## BaMgAgN (F-43m)
PBEsol results
lattice constant a: 6.928 Å
density: 5.664 g/cm³
mean distance to the nearest neighbour: 3.000 Å

## tetragonal Fe-Pt-Ni compound FePt2Ni (P4/mmm, #123)
PBEsol results
lattice constant a: 3.810 Å
lattice constant c: 3.630 Å
density: 15.90 g/cm³
mean distance to the nearest neighbour: 2.631 Å
expt.: a = 3.871, c = 3.635 Å (ferronickelplatinum), density = 15.39 g/cm³ (ferronickelplatinum, calculated from X-ray cell)

## B20 PtAl (P213), at 3 GPa
r2SCAN results
lattice constant a: 4.855 Å
density: 12.89 g/cm³
mean distance to the nearest neighbour: 2.593 Å
shortest distance from Pt to its first shell of neighbours: 2.593 Å
longest distance from Pt to its first shell of neighbours: 2.612 Å
change in volume: -1.401 %
expt.: PtAl (FeSi type (B20), P213) at ambient pressure: a = 4.864 Å; PtAl (P213) at ambient pressure: density = 12.8 g/cm³ (X-ray)

## monoclinic CaGa2C2 (calcium gallium carbide) (P2/m, #10)
r2SCAN results
lattice constant a: 4.224 Å
lattice constant b: 3.253 Å
density: 4.607 g/cm³
β of the conventional cell: 105.9 °

## tetragonal HgCu2I4, +2.4% [110] uniaxial strain
PBE results
lattice constant a: 6.236 Å
lattice constant c: 12.74 Å
density: 5.603 g/cm³
mean distance to the nearest neighbour: 2.678 Å
shortest distance from Cu to its first shell of neighbours: 2.638 Å
longest distance from Cu to its first shell of neighbours: 2.651 Å
expt.: unstrained HgCu2I4 (tetragonal (red), I-42m): density = 6.116 g/cm³; unstrained HgCu2I4 (β, I-42m): a = 6.078, c = 12.254 Å

## monoclinic PtPdNi2Si4 (platinum palladium nickel silicide) (Pm, #6), +0.75% [010] uniaxial strain
PBEsol results
lattice constant a: 5.334 Å
lattice constant b: 3.443 Å
lattice constant c: 5.776 Å
density: 8.316 g/cm³
mean distance to the nearest neighbour: 2.320 Å
shortest distance from Si to its first shell of neighbours: 2.296 Å

## fluorite-type Ga2Pt
PBE results
lattice constant a: 6.010 Å
density: 10.24 g/cm³
mean distance to the nearest neighbour: 2.602 Å
expt.: a = 5.91 Å (C1 (fluorite or antifluorite type))

## BaPbZr2O6 (Pmm2)
LDA results
lattice constant a: 4.141 Å
lattice constant b: 8.271 Å
lattice constant c: 4.173 Å
density: 7.239 g/cm³